Simulation summary

Task: estimate the PET-OMAD-S (machine-learned potential) result for Li2InBS4 [I-4].
Answer: elastic stiffness constant C$_{44}$ 32.87 GPa, Poisson's ratio (Hill) 0.342, speed of sound (longitudinal, polycrystalline) 4.965 km/s, polycrystalline shear wave velocity 2.436 km/s and Debye temperature from elastic wave velocities 308.1 K

Q: What does DFT (r2SCAN) give for Cu2HgZrS2Te2 [C2]?
A: The V/N is 25 Å3/atom.

Task: estimate the DFT (r2SCAN) result for rhombohedral Mg$_2$O$_6$SbY [R3] (+3.6% [0001]/[1-100] shear strain).
Answer: strain-induced change in total energy 4.126 meV atom⁻¹ and shear stress σ$_s$ 3.108 GPa

Task: estimate the PBEsol+DMFT result for trigonal BrCoO$_6$Rb [P312] (lattice parameters set to RbCoO$_6$I values).
Answer: largest lasting magnetic moment of any d shell in the paramagnetic regime 0.969 Bohr magnetons and largest instantaneous d-shell magnetic moment 1.569 Bohr magnetons

Task: estimate the DFT (r2SCAN) result for tetragonal N$_5$Ta$_4$ [I4/m].
Answer: calculated energy gap 0.0 eV

Task: estimate the PET-OMat-S (machine-learned potential) result for hexagonal AlNiPdTi [P-6m2].
Answer: V/N 15 Å3/atom

Task: estimate the DFT (PBEsol) result for orthorhombic Au$_2$CuNiSn$_2$ [Immm].
Answer: DOS within ~0.2 eV of E$_F$ 0.428 states/eV per atom

Task: estimate the DFT (PBEsol) result for Zr3NbC2N2 [R-3m].
Answer: calculated energy gap 0.0 eV

Q: What does MACE-MPA-0 (machine-learned potential) give for orthorhombic InTi$_2$ [Cmcm]?
A: The enthalpy of formation is -0.1 eV per atom.

Q: What does LAK give for TiCo5 [F-43m] (on the lattice of HfCo5) (remark: doubtful)?
A: The DOS within ~0.2 eV of E$_F$ is 0.986 states/eV per atom, the spin polarization near E$_F$ is -42.05 % and the maximum spin magnetic moment on a single atom is 2.051 Bohr magnetons.

Q: What does DFT (r2SCAN) give for cubic AlFeOsTi [F-43m]?
A: The V/N is 13 Å3/atom.

Q: What does SCAN+rVV10 give for monoclinic HInS [Pm] (ε_[001] = +1%, uniaxial)?
A: The hole eff. mass (directional harmonic avg.) is 2.495 m₀.

Task: estimate the MS-B86bl result for tetragonal Co$_5$Ni$_2$PdPt$_2$ [P4/mmm] (remark: doubtful: it includes the strain energy of another functional's geometry).
Answer: enthalpy of formation 0.0 eV per atom

Q: What does hybrid DFT (HSE06) give for CaB2S4 [Cccm]?
A: The calculated E$_g$ (direct) is 3.319 eV.

Q: What does MACE-MPA-0 (machine-learned potential) give for hexagonal AuGaSc [P-6m2]?
A: The elastic stiffness constant C$_{44}$ is 38.95 GPa, the Poisson's ratio (Hill) is 0.295, the speed of sound (longitudinal, polycrystalline) is 4.094 km/s, the polycrystalline shear wave velocity is 2.208 km/s and the Debye temperature from elastic wave velocities is 276.7 K.

Q: What does DFT (PBEsol) give for calcium metagermanate wollastonite ((001) in-plane biaxial strain of +1.6%) (remark: doubtful)?
A: The hole eff. mass (directional harmonic avg.) is 5.071 m₀.